Calculations on the recoil ejection of Cl from the surface of initially bare Si(100), with buckled dimers (p(2×2)), then modified (added HCl: 0.8 per nm²) (kick along the outward normal to the Cl atom, which has 1 Cl-Si bond to the surface and is outermost, 1.18 nm² cell at 0 K) with PBEsol on r2SCAN geometries (remark: the same calculation in r2SCAN missed its lab check on differences between elements' cohesive energies) yield a frozen-atom removal energy (to take neutral Cl far away with every atom frozen) of 4.35 eV.